r2SCAN run on Cu2BeSiS4(001) surface (I-42m), terminated by a half layer of Cu over 2 S finished: displacement of surface copper atoms away from the middle of the slab = -0.87 angstrom
r2SCAN run on EuCo2As2(101) surface (I4/mmm), terminated by a half layer of Eu over Co finished: displacement of surface europium atoms away from the middle of the slab = -0.17 angstrom